Computed values

[PBE0-D3(BJ)//ωB97X-D3(BJ)] the gas-phase dissociative electron attachment e⁻ + AlF2Cl → AlFCl⁻ + F (remark: not checked against measurements): thermochemical onset at 0 K = 4.26 eV
[ωB97X-D3(BJ)] gaseous B(vinyl), name: vinylboron: zero-point vibrational energy = 1.159 eV, lowest harmonic vibrational wavenumber = 236 1/cm, harmonic wavenumber of the highest-frequency mode = 3226 1/cm
[rev-vdW-DF2//r2SCAN+rVV10] Si(100)-(2×1) slab with one H per dimer atom, after 3.4 HCl molecules per nm² are adsorbed, removal of one surface atom as SiCl3(g), in-plane supercell area: 1.18 nm2 (remark: not checked against measurements; a rebuilt layer, which a real surface needn't reach; an upper bound): removal energy of the most easily removed site found, with surface species providing any ligands = 2.98 eV
[DFT (r2SCAN)] H at the Σ5 (310)[001] symmetric tilt grain boundary in fcc Cu, interstitial solute, areal density 2.47 nm⁻²: shortest hydrogen-copper distance = 1.78 angstrom, Bader charge of the H solute = -0.29 e, segregation-induced normal expansion of the grain boundary, relative to the undecorated boundary = 0.06 angstrom
[optB88-vdW//r2SCAN+rVV10] amorphous Al2O3 with 7.2 OH per nm², reaction OH* + imidazole → N2C3H3* + H2O, 1.11 nm² cell (remark: r2SCAN+rVV10 missed its lab check on barriers; one patch of a glass that a learned potential made; other bonds change too; the slab has a lower form): reaction barrier from the adsorbed state = 1.56 eV, saddle-point energy relative to the isolated reactants = -0.03 eV
[transition-state theory on r2SCAN+rVV10] carbon-doped oxide (SiCOH) with two CH3 for every three Si (amorphous Si27C18O45H54 model), one CH4 molecule, at the limiting aperture of a single model cell, centered 1.69 Å from the closest atom of the undeformed glass, with a nearest contact of 2.03 Å from diffusant H to network H (remark: not checked against measurements; the glass is a bond-switching model; uncertain by an order of magnitude or more; a real film may be far more permeable): log10 permeability coefficient (mol m⁻¹ s⁻¹ Pa⁻¹) for that cell at 25 °C, dilute gas = -26.1, log10 permeability coefficient (mol m⁻¹ s⁻¹ Pa⁻¹) for that cell at 200 °C, dilute gas = -21.8, log10 permeability coefficient (mol m⁻¹ s⁻¹ Pa⁻¹) for that cell at 400 °C, dilute gas = -19.5
[DFT-PBEsol] CuInP2S6-type monolayer of CuInP2Se6, in a form with the mobile ion in the middle plane, moved towards the other metal, on the polar form's lattice (remark: not checked against measurements): E − E_polar = 51.49 meV per 10-atom cell
[ωB97M-V//ωB97X-D3(BJ)] the gas-phase dissociation Mo(C2Me2)(CO)4 → Mo(C2Me2)(CO)3 + CO, C2Me2: 2-butyne (remark: not checked against measurements): bond dissociation energy at 0 K = 1.59 eV